Sr2MgPbS4 [No. 10] by DFT-LDA => electron effective mass 0.33 m0
PbMgS2 [No. 12] by HLE16 (remark: doubtful) => electron effective mass 0.43 m0
L12 MnNi3, (001) plane strained biaxially by -1.6% by TM => net magnetic moment μ 1.27 Bohr magnetons per atom [lab value: unstrained Ni0.75Mn0.25 (Pm-3m): saturation moment per atom 1.02 μB (atomically ordered)]
La2ZrTaGe2 [No. 71] by r2SCAN meta-GGA => electronic density of states near the Fermi level (within about 0.2 eV) 0.919 states/eV per atom
ScGaAlN3 [Imm2] by DFT (PBEsol) => volume 9.7 Å³ per atom
CdSnO3 (cadmium metastannate) [No. 11], ε_[010] = -0.75%, uniaxial by r2SCAN meta-GGA => lattice parameter along the a axis 5.843 Å, lattice parameter b 3.228 Å, unit-cell edge length c 8.357 Å, density 6.208 g/cm3, mean distance to the closest neighbouring atom 2.057 Å, minimum distance from O to its nearest neighbors 2.005 Å [lab value: unstrained CdSnO3 (perovskite type, Pnma): density 7.615 g/cm³ (X-ray cell volume)]
Y2Se3 [C2/m], -1.5% biaxial strain in the (001) plane by PET-OMat-S (machine-learned potential) (remark: without LO-TO splitting) => highest optical phonon frequency at Γ 220 cm⁻¹
PdPt2Te3Se3 [No. 146] by rVV10 => electronic density of states near the Fermi level (within about 0.4 eV) 0.415 states/eV per atom, highest Γ-point phonon frequency of the simulation cell 183.2 cm⁻¹
C15 NbCr2 [No. 227], +1.5% biaxial strain in (001), no Poisson relaxation by MACE-MPA-0 (machine-learned potential) (remark: without LO-TO splitting) => highest optical phonon frequency at Γ 286 cm⁻¹
Na3Ba3AsSb2 [No. 189] by DFT (PBEsol) => formation energy from the elements -0.86 eV atom⁻¹
ZrTiSnS6 [No. 156], ε_[11-20] = -2%, uniaxial by rVV10 (remark: without LO-TO splitting) => highest optical phonon frequency at Γ 354 cm⁻¹
CaSnN2 [I-42d] by r2SCAN+D3(BJ)-ATM => volume 15.5 Å³ per atom
NbMo [No. 74] by DFT-LDA => formation energy from the elements -0.12 eV atom⁻¹
TiTaPd2Si2 [Amm2] by r2SCAN+rVV10 => formation energy from the elements -0.37 eV atom⁻¹
VTaO4 [I41md] by optB86b-vdW => net magnetic moment μ 0.33 Bohr magnetons per atom
TlNbOBr4 [No. 5], shear strain of +1.8% between the [010] and [100] directions by HSE06 hybrid DFT => calculated Eg^dir 2.106 eV
GaAl2BSb4 [R3m] by PET-OMat-S (machine-learned potential) => formation energy from the elements 0.11 eV atom⁻¹
Sc2Zr2CoNiZn2 [No. 107], under 4 GPa pressure by r2SCAN meta-GGA => volume 16.5 Å³ per atom
Cu3ZnAl2 [No. 123] by MACE-MPA-0 (machine-learned potential) => formation energy from the elements -0.15 eV atom⁻¹
Cd2Zn2Se3Te [No. 6] by DFT (PBEsol) => hole effective mass mh* harmonically averaged over directions 0.190 m0, shear modulus (VRH average) 19.22 GPa, VRH Young's modulus 51.50 GPa, Poisson's ratio (Voigt–Reuss–Hill average) 0.340, aggregate compressional wave velocity VP 3.748 km/s
HfAgCu [No. 129] by PET-OMat-S (machine-learned potential) => incompressibility 126 GPa
Ni2AuGa [P4/mmm], +2.4% biaxial strain in the (001) plane by r2SCAN meta-GGA => volume 13.1 Å³ per atom
MoGeAs [No. 129] by r2SCAN meta-GGA => formation energy from the elements -0.03 eV atom⁻¹
MgLaCuP2 [Cm] by HSE06 hybrid DFT => lattice parameter along the a axis 7.208 Å, lattice parameter b 4.163 Å, unit-cell edge length c 6.900 Å, density 4.631 g/cm3, mean distance to the closest neighbouring atom 2.589 Å, mean bond length at the Cu site for 4-fold coordination 2.542 Å